DFT results

r²SCAN predicts that IrPTe (space group P2_1/c, #14) has a transverse elastic wave velocity in the polycrystal of 3.121 km/s and a Debye temperature from elastic constants of 383.9 K.
AM05 predicts that BaCuSO (space group Pmmm, #47) has a transverse elastic wave velocity in the polycrystal of 2.156 km/s and a Debye temperature from elastic constants of 266.0 K.
r²SCAN predicts that Sc2TaMn (space group Imm2, #44) has a transverse elastic wave velocity in the polycrystal of 2.855 km/s and a Debye temperature from elastic constants of 357.5 K.
PET-OMat-S (machine-learned potential) predicts that Ag2Ga2SSe3 (space group P1, #1) (P1 order with 58% unlike pairs) has a transverse elastic wave velocity in the polycrystal of 1.741 km/s and a Debye temperature from elastic constants of 199.1 K.